Calculated properties

Crystal  Symmetry  System  lab value  Method  Result
molybdenum ditelluride (MoTe2)  P-62c  -  -  r2SCAN+D4  energy barrier for interlayer sliding 0.22 meV/Å^2; sliding energy barrier (higher value if there are two interlayer gaps) 0.22 meV/Å^2
cubic strontium fluoride  Fm-3m  (331) face  SrF2 (fluorite, Fm-3m): surface energy = 0.356 J/m² (controlled cleavage)  r²SCAN  surface formation energy 0.58 J/m^2
In2Ga3AlAs6  P1  (1-10) face  -  r2SCAN+rVV10  surface formation energy 0.79 J/m^2
ammonium copper trifluoride (NH4CuF3)  I4/mcm  -  -  r²SCAN  formation energy -1.24 eV atom⁻¹
Ni2Sn4Te  P-3m1  (0001) surface, no spin  -  r²SCAN  work function Φ 4.77 eV
Ti12O23  C2/m  -  -  PBEsol  formation energy -3.11 eV atom⁻¹
Ca3(PO4)2  R-3m  interstitial Cu  -  the study of a defect (r2SCAN, against HSE06's band edges)  ΔE_f of the defect at midgap under optimal growth conditions for its formation 4.07 eV; formation energy of the interstitial with the Fermi level at midgap, referenced to the pure element 4.07 eV
B3C2N3  Cm  ISPIN = 1  -  HSE06  calculated bandgap 2.70 eV